compound	space group	theory	remark	result
monoclinic Na$_2$Cr$_2$AsS$_6$	C2/m	r²SCAN shifted to the HSE06 gap	-	refractive index n (λ → ∞) 2.81; ion-clamped dielectric constant 7.90; real refractive index (589 nm) 3.30; optical anisotropy Δn in the long-wavelength limit 0.504; birefringence at 589 nm 0.801; threshold energy for direct absorption of 1 per micrometer 1.88 eV
rhombohedral Sc$_2$MgAu$_4$In	R$\bar{3}$m	DFT (r2SCAN)	metallic, and in good metals electrons carry most of the heat	bulk/shear modulus ratio 3.29; longitudinal wave speed c$_L$ 3.70 km/s; transverse elastic wave velocity v$_t$ 1.72 km/s; v$_m$ 1.94 km/s; Debye temperature 217 K; theoretical minimum κ$_L$ 0.56 W/mK
Mg14CoBi	P-6m2	DFT (r2SCAN)	-	N(E$_F$) including spin-orbit coupling 0.39 per eV per atom
orthorhombic FeCoGaAl	Pmmm	DFT (r2SCAN)	-	resistivity × MFP, worst axis 16.0 ×10⁻¹⁶ Ω m²; transport spin polarization 5 %
tetragonal Ba$_4$Cd$_3$Tl	I4/mmm	DFT (r2SCAN)	-	barium 5p occupation number per atom 6.0; centroid of the occupied Ba 5p PDOS (E$_F$ = 0) -14.25 eV; cadmium 4d occupation number per atom 10; centroid of the occupied Cd 4d PDOS (E$_F$ = 0) -8.98 eV; thallium 6s occupation number per atom 1.8; centroid of the occupied Tl 6s PDOS (E$_F$ = 0) -6.38 eV
orthorhombic LaBeH$_5$	Imm2	DFT (r2SCAN)	-	principal component of the electric field gradient at the lanthanum site 4.98 ×10²¹ V/m²; asymmetry parameter η of the La EFG tensor 0.60; La NQCC (absolute value) 24.8 MHz; highest zero-field quadrupole resonance frequency of the La nuclei 5.11 MHz; principal component of the electric field gradient at the beryllium site 0.34 ×10²¹ V/m²; asymmetry parameter η of the Be EFG tensor 0.03
PmTm3S6	P21/m	hybrid DFT (HSE06)	4f levels left out	calculated lowest direct bandgap 1.81 eV
Ba2Ag3GaAl4	P-4m2	DFT (r2SCAN)	-	B$_0$ 56 GPa